Simulation summary

Within r2SCAN, the (110) surface of Sr3Ru4Ga4 (I-43m) (ending in half a plane of Sr over Ga) is found to have a surface relaxation Δz of the outer Sr atoms (relative to the slab center, outward positive) of -0.21 Å.

Within r2SCAN, a neutral P vacancy in SnP (I4mm) (P-rich) is found to have a ΔE_f of 0.94 eV.

the CrAg2O2 (0001) surface (P-3m1, no. 164) (top layer O, then Cr and, on the other side, top layer Ag, then Ag) was studied in r2SCAN, where its average surface energy equals 0.87 J/m² and its isotropic part of the mean tensile surface stress equals 1.2 N/m.

Within r2SCAN, the ZrYAs (101) surface (I4/mmm, no. 139) (top layer Y, then Zr and, on the other side, top layer As, then Zr) is found to have an average surface energy of 1.42 J/m² and an isotropic part of the mean tensile surface stress of 1.9 N/m.

Within r2SCAN, a neutral v_In center in In9HfLa2 (P4/mmm, no. 123) (site 1c at 0.5 0.5 0, In-rich) is found to have a ΔE_f of 0.41 eV.

the CoTi2O10P2 (100) surface (P21/c, no. 14) (top layer half a plane of Co, then O) was studied in r2SCAN+U, where its average surface energy equals 1.04 J/m², its occupied surface-state level above the bulk VBM equals 0.31 eV and its isotropic part of the mean tensile surface stress equals 0.8 N/m.

Within HSE06, Al_B-v_B in h-boron nitride (P63/mmc, no. 194) (remark: Al_B–v_B(-3) has rearranged away from the named sites; Al_B–v_B(-3) may not be converged; shallow levels aren't counted) is found to have a lowest stable charge state of -3 e.

Within r2SCAN with HSE06 band edges, a C_O center in IrY3O6 (R-3, no. 148) (site 18f at 0.03 0.2 0.89, in the growth that favours it most) is found to have a formation energy at the VBM for charge state -2 of 11.51 eV.

AgOTf (R-3, no. 148) was studied in HSE06, where its calculated E_g (monolayer) equals 4.72 eV.

Paired S-on-V and V-on-S antisites in V5S4 (I4/m, no. 87) (charge: 0) was studied in r2SCAN, where its antisite pair formation energy (nearby sites) equals 5.56 eV.

Within r2SCAN+rVV10, C10H8MnN6O4S2 (P-1, no. 2) is found to have an exfoliation energy of 22.6 meV/Å², an energy per atom required to isolate a layer from the bulk of 49 meV per atom, an exfoliation energy E_exf with the layer frozen at its bulk geometry of 29.6 meV/Å² and a monolayer ionization potential of 5.00 eV.

The (010) surface of marcasite-type RuP2 (Pnnm) (ending in P over Ru, from the bulk band edges) was studied in HSE06, where its VBM depth below vacuum equals 6.15 eV.

Within HSE06 on a learned potential's paths, magnesium diffusion via vacancies in magnesium germanium arsenide (I-42d, no. 122) (ion charge: 2, path: the easiest) is found to have a migration barrier of 0.73 eV.

Within HSE06 on a learned potential's paths, oxygen diffusion via vacancies in wolframite-type zinc molybdate (ion charge: -2, path: the easiest) is found to have a migration barrier of 1.02 eV.

Within r2SCAN, the 6H-Ir2FeBa3O9 (10-11) surface (top layer BaO, then BaO) is found to have a workfunction of 2.96 eV.

Al on Si's site in high-pressure clinoenstatite (MgSiO3) (C2/c) was studied in r2SCAN with HSE06 band edges, where its emission FWHM at room temperature for electron capture in charge state 0 equals 0.81 eV.